Simulation summary

compound	space group	system	method	density of states within about 0.2 eV of the Fermi level [states/eV per atom]
hexagonal Nb$_4$GaC$_2$P	P$\bar{6}$m2, hexagonal	(11$\bar{2}$0)-oriented surface, 8.0-Å-thick slab	rev-vdW-DF2	0.668